DFT results

Crystal & Symmetry & Method & Remark & Energy of formation [eV per atom] \\
\hline
Sr₂Pd₄As₃Bi & P4̄m2 & optB88-vdW & doubtful: it includes the strain energy of another functional's geometry & -0.7 \\
InAl₆P₂As₅ & Imm2 & PET-OMAD-S (machine-learned potential) & - & -0.4 \\
Ta2W5 & R-3m & r2SCAN meta-GGA & - & -0.1 \\
Nb₂WSiGe₅ & C2 & r2SCAN meta-GGA & - & -0.2 \\
BaSrCuO₂F₂ & Cmcm & r2SCAN+rVV10 & - & -2.9 \\
CaTcF₆ & Fm3̄m & r2SCAN meta-GGA & - & -2.9 \\
Cd₅SnS₅Se & Cm & DFT (PBEsol) & - & -0.5 \\
Pd₂P & Cmc2₁ & HSE06 hybrid DFT & - & -0.6 \\